the reaction MoF6* + B* → MoF5* + BF* on Mo(111) was studied in harmonic transition-state theory on optB88-vdW//rev-vdW-DF2 (remark: the same calculation in rev-vdW-DF2 missed its lab check on barriers; the path may rise further; only an estimate, as no saddle converged), where its log10 of the forward reaction rate per site in s⁻¹ at unit coverages and 200 °C equals 6.4, its log10 of the forward reaction rate per site in s⁻¹ at unit coverages and 300 °C equals 7.2, its log10 of the forward reaction rate per site in s⁻¹ at unit coverages and 400 °C equals 7.7 and its log10 of the backward rate constant in site⁻¹ s⁻¹ at 300 °C and unit coverages equals -8.7.
Within harmonic transition-state theory on RPBE//rev-vdW-DF2, the reaction dmpd* → CH3C(CH)CHC(CH2)CH3* + H* on Ru(10-15) (dmpd: 2,4-dimethylpentadienyl) is found to have a log10 kf(200 °C) in s⁻¹ of 6.6, a log10 kf(300 °C) in s⁻¹ of 7.8, a log10 kf(400 °C) in s⁻¹ of 8.7 and a log10 of the backward rate constant in site⁻¹ s⁻¹ at 300 °C and unit coverages of 11.3.
MoCl₅(a) → MoCl₄(a) + Cl(a) on the Si-terminated (112) face of the tetragonal polymorph of MoSi₂ was studied in harmonic transition-state theory on r2SCAN+rVV10//rev-vdW-DF2 (remark: the same calculation in rev-vdW-DF2 missed its lab check on barriers), where its log10 kf(200 °C) in s⁻¹ equals 13.0, its log10 kf(300 °C) in s⁻¹ equals 13.1, its log10 kf(400 °C) in s⁻¹ equals 13.1, its log10 of the backward rate constant in site⁻¹ s⁻¹ at 300 °C and unit coverages equals 6.4 and its log10 of the reactive uptake coefficient per gas-surface collision at T = 300 °C equals 0.0.
Within harmonic transition-state theory on optB88-vdW//rev-vdW-DF2, cleavage of a bond to H in SiHN(C(CH₃)(NCH₃))(CH₃)* forming SiN(C(CH₃)(NCH₃))(CH₃)* and H* on iridium (111) (remark: the same calculation in rev-vdW-DF2 missed its lab check on barriers) is found to have a log10 kf(200 °C) in s⁻¹ of 4.1, a log10 kf(300 °C) in s⁻¹ of 5.6, a log10 kf(400 °C) in s⁻¹ of 6.6 and a log10 of the backward rate constant in site⁻¹ s⁻¹ at 300 °C and unit coverages of 5.3.